Crystal	Space group	System	Theory	Remark	Effective mass m* of electrons along the axis of largest mass from the HSE06 hybrid functional [m_e]
Al3 As2 Cu1 Te2	P-4m2, no. 115	-	HSE06	or more	50
Bi5 Nb3 O15	Pnc2, no. 30	-	HSE06	or more	50
Br6 Na2 Re1	P2₁/c, no. 14	carriers: electrons	HSE06	or more, without spin-orbit coupling	50